Simulation summary

* cubic NNi₈ in #225, (111) surface, 4.1 Å film: PBEsol density of states within about 0.2 eV of the Fermi level 1.707 states/eV per atom
* monoclinic NbO₅Ta in #6, neutral V_O defect (next to 2 Nb), 28-atom cell, from the pure elements: SevenNet-l3i5 (machine-learned potential) formation energy 4.2 eV
* tetragonal Ge₂MoZr₂ in #127: PET-OMat-S (machine-learned potential) bulk modulus 147 GPa
* rhombohedral Ca₂Pt₃Rh in #166, neutral V_Pt defect, 24-atom cell, from the pure elements: SOGGA (remark: doubtful: it includes the strain energy of another functional's geometry) formation energy 2.7 eV
* V2Ti2MoC5 in R3m: r2SCAN+SOC density of states within about 0.4 eV of the Fermi level 0.437 states/eV per atom
* tetragonal Cu₈In in #139, (110) surface, 11.0 Å film: r2SCAN+SOC (remark: doubtful: it includes the strain energy of another functional's geometry) surface energy 1.8 J/m2
* 1T-titanium(IV) sulfide, two-dimensional structure, 3 layers: r2SCAN+D3(BJ) ionization energy 6.1 eV
* Al in P31m, In substituting for Al (site 1 of 4), 1 in 54: r²SCAN (remark: doubtful) density of states within about 0.4 eV of the Fermi level 0.435 states/eV per atom